Calculated properties

[PBEsol (partly with r2SCAN force constants) + T-matrix and Boltzmann transport] hexagonal gallium nitride, lithium substitutional on gallium (Li_Ga), charge state -2, free-carrier scattering neglected, defect concentration 1 × 10²⁰ cm⁻³, directionally averaged (remark: the same calculation in r2SCAN missed its lab check on dopants that give free carriers; the defect's scattering is probably a little low): κ_lat(200 K) = 188 W m⁻¹ K⁻¹, κ_lat(400 K) = 95.6 W m⁻¹ K⁻¹, κ_lat(600 K) = 66.1 W m⁻¹ K⁻¹
[r2SCAN+rVV10 + spin-orbit coupling] F_O in free-standing monolayer SnO (remark: such values missed their lab check): trap level E_t − E_v (2-/1-) = 3.80 eV, trap depth E_c − E_t (2-/1-) = -0.40 eV, CTL (-1/-2) w.r.t. vacuum = -2.06 eV
[harmonic transition-state theory on rev-vdW-DF2] dissociation of adsorbed CH3N into adsorbed CH2N and adsorbed H on the Si-terminated (021) surface of C49-TiSi2 (indexed with a < c < b) (remark: this method missed its lab check on barriers): log10 of the forward rate constant in s⁻¹ at 200 °C = 4.4, log10 of the forward rate constant in s⁻¹ at 300 °C = 5.8, log10 of the forward rate constant in s⁻¹ at 400 °C = 6.9, log10(k_rev/s⁻¹) at 300 °C, per site at unit coverages = 7.2
[rev-vdW-DF2 on r2SCAN+rVV10 geometries] F-doped silicon oxide (SiOF) with 7 at.% F (amorphous Si36F8O68 model), one He atom, most favorable site in one cell, center to nearest glass atom 3.12 Å before insertion, shortest contact after insertion 3.14 Å for He–O (remark: not checked against measurements; the glass is a bond-switching model): gas insertion energy E_ins (w.r.t. the free gas, negative for binding) = -0.05 eV
[PBEsol ΔSCF on r2SCAN+rVV10 geometries] bare Si(100), with buckled dimers (p(2×2)), surface Si atom (bonded to 3 Si, and to Cl of the adsorbate; 0.3 Å below the adsorbate-free surface's top heavy atom) beside reacted HCl (split into Cl (on Si) and H (on Si)), coverage 0.85 per nm² (remark: other products may be lower): Si 2p3/2 XPS binding energy referred to the vacuum level of the surface before adsorption and calibrated to a single measured peak = 105.10 eV, Si 2p3/2 binding energy shift relative to the substrate peak = 0.76 eV
[scalar-relativistic MP2] neutral Kr atom interacting with a neutral La atom in vacuum, lowest state found, referenced to the free atoms (remark: not checked against measurements; less sure, as one determinant describes the pair poorly): interaction energy at a separation of 2.2 Å = 4.406 eV
[PBE0-D3(BJ)//ωB97X-D3(BJ)] gas-phase electron-impact dissociative ionization e + C2F5COF → CF2CFO⁺ + CF3 + 2e, parent molecule: pentafluoropropionyl fluoride: thermochemical threshold at 0 K = 12.98 eV
[RPBE//rev-vdW-DF2] splitting of Al(C2H5)F2* into AlF2* + C2H5* on the mixed aluminum/rhodium-terminated RhAl(110) surface: activation barrier relative to the adsorbed reactant = 1.04 eV, E_a,app (from the gas-phase reactant) = -0.04 eV
[LAK on r2SCAN geometries] low-density a-InGaZnO4 model with ρ = 5.24 g·cm⁻³, In atom (bonded to 4 O; 3.29 Å from the defect) at interstitial H (charge -1; as H on metal; nearest metals Zn at 1.6 Å, Zn at 2.6 Å, Ga at 2.7 Å, Zn at 3.1 Å and In at 3.1 Å) (remark: such values missed their lab check, which had only other elements; a learned potential made the glass; usually not the lowest form at this charge): ¹¹⁵In quadrupole coupling C_Q (eQV_zz/h) = 335 MHz
[DD-r2SCAN] cubic gallium phosphide, vacancy–vacancy complex (Va_Ga–Va_P), minimum-energy configuration at every charge state (remark: not checked against measurements): relaxation volume at charge +1, Fermi level at the top of the valence band = 4.4 Å^3, relaxation volume of the defect with charge +1, electron chemical potential at the CBM = 1.6 Å^3, minimum dE_f/dε over defect orientations for biaxial tensile strain in the (001) plane, q = +1, E_F at the VBM = -66 meV/%, upper bound over defect orientations of the formation energy change per unit tensile biaxial strain in the (001) plane, charge +1, Fermi level at VBM = -10 meV/%, rate of change of the formation energy with uniaxial-stress tensile strain along [110], q = +1, Fermi energy at the valence band edge, lowest value over orientations = -57 meV/%, maximum strain derivative of the defect formation energy over orientations, uniaxial tension along [110], charge state +1, Fermi level at the VBM = 1 meV/%
[one-shot HSE06 on r2SCAN+rVV10 orbitals and geometries] free-standing (100) slab of antipolar orthorhombic (Pbca) HfO2 with 5 cation layers, indices defined for lattice constants 10.0, 5.2, 5.0 Å, nothing adsorbed (remark: not checked against measurements; the k-mesh can miss a band edge): EA (bulk band edge, higher-vacuum-level surface) = 2.55 eV, bulk-based EA of the surface with the lower E_vac = 2.31 eV
[optB88-vdW//rev-vdW-DF2] the reaction Si2H6* → SiH3SiH2* + H* on Rh(111) precovered with 4.0 Cl per nm², 1.01 nm² cell (remark: the same calculation in rev-vdW-DF2 missed its lab check on clean surfaces' barriers; it may split as it lands; the saddle is mainly another motion than the bond's breaking): activation barrier relative to the adsorbed reactant = 0.03 eV